First-principles data

amorphous InGaZnO4 (a-InGaZnO4), O atom (bonded to 3 In and 1 Ga; 3.40 Å from the defect) at an O vacancy with one H 3.5 Å away (charge -1; as H on metal; the missing O was bonded to 3 In and 1 Ga; the metals nearest to the vacant site are In at 1.6 Å, In at 1.8 Å, In at 2.2 Å, Zn at 3.5 Å and Ga at 3.6 Å); LAK on r²SCAN geometries (remark: such values missed their lab check; a learned potential made the glass; metals trap two of the electrons, and in HSE06 such forms are almost never as stable as charge +1); quadrupole coupling C_Q of ¹⁷O 1.56 MHz